HSE06 run on A-type La2O3, oxygen vacancy adjacent to nitrogen on the oxygen site (V_O–N_O), net charge 0, spin state S = 1/2, lattice sites: O (6 × La, d_avg = 2.73 Å) and O (4 × La, d_avg = 2.39 Å), symmetry ~Cs finished: total spin-up minus spin-down population of the La atoms = 0.74 electrons, total spin-up minus spin-down population of the N atoms = 0.03 electrons, total spin-up minus spin-down population of the O atoms = 0.23 electrons